Compound  System  Theory  Remark  Result
Si(100) 2×1 with both atoms of every dimer bearing one H  etch step (*Si)2(*SiH)SiH + HF(g) + NH3(g) → (*Si)2(*SiH)SiF + H2(g) + NH3(g) (HF replacing H, with NH3 as the proton's relay), 1.18 nm² surface cell  RPBE//r2SCAN+rVV10  r2SCAN+rVV10 missed its lab check on barriers; a barrierless path may exist; a higher saddle may lie on the way; the saddle covers only a later part of the step; the saddle covers only part of the step  reverse activation energy from the adsorbed products 1.05 eV
host-network oxygen near the interface of a-In3GaZn2O8 covered by a-HfO2  3.4 Å into the amorphous HfO2 from interface 2, total charge +1, reaction: O-H → H on another O, sought towards the channel's middle  r²SCAN  one path at one site in one model; the products have a lower arrangement; not checked against measurements  ETS − EFS 0.31 eV; reaction energy -0.06 eV
intact Zn–O bond near the amorphous Al2O3/amorphous InGaZn4O7 interface  0.1 Å into the amorphous InGaZn4O7 from interface 2, total charge 0, reaction: Zn-O + H2O → Zn-OH + H-O  HSE06  one path at one site in one model; the bonds that change differ from those named; an end point may not be fully relaxed; more than one step, with one saddle converged; the path dips below its end; not checked against measurements  ETS − EFS 0.68 eV
near-interface Ga dangling bond with three N back-bonds at Al2O3/Al0.25Ga0.75N(0001)  0.9 Å into the Al0.25Ga0.75N from interface 1, the Ga face, (0001), of Al0.25Ga0.75N against Al2O3, total charge 0, reaction: Ga• + HF → Ga-F + H  r²SCAN  one path at one site in one model; the released atom ends up bonded, not free; not checked against measurements  ETS − EFS 0.62 eV
hydroxylated low-quartz SiO2(0001) with 9.7 geminal Si-OH per nm²  etch step (*O)2Si(OH)2 + HI(g) → (*O)2SiI(OH) + H2O(g) (HI replacing OH), 1.44 nm² surface cell  RPBE//r2SCAN+rVV10  r2SCAN+rVV10 missed its lab check on barriers; a higher saddle may lie on the way; the saddle covers only a later part of the step; the saddle covers only part of the step  reverse activation energy from the adsorbed products 0.93 eV
an O vacancy near the interface of amorphous Al2O3 on amorphous In3GaZn2O8  0.4 Å into the amorphous Al2O3 from interface 2, total charge +1, reaction: H in the O vacancy → the vacancy + H on a nearby anion  r²SCAN  one path at one site in one model; the products have a lower arrangement; not checked against measurements  ETS − EFS 0.49 eV; reaction energy 1.20 eV
host-network oxygen near the interface of a-InGa3Zn2O8 covered by a-HfO2  4.0 Å into the amorphous InGa3Zn2O8 from interface 2, total charge +1, reaction: O-H → H on another O, sought towards the channel's middle  HISS  one path at one site in one model; the products have a lower arrangement; not checked against measurements  ETS − EFS 0.19 eV; reaction energy 1.08 eV
N(Si)2(Ga) dangling-bond defect near the interfaces of Si3N4 with the polar faces of Al0.25Ga0.75N  1.1 Å into the amorphous Si3N4 from interface 1, the metal face, (0001), of Al0.25Ga0.75N against Si3N4, total charge 0, reaction: N-H + H′2 → N-H′ + HH′  HSE06  one path at one site in one model; an end point may not be fully relaxed; more than one step, with one saddle converged; not checked against measurements  ETS − EFS 1.87 eV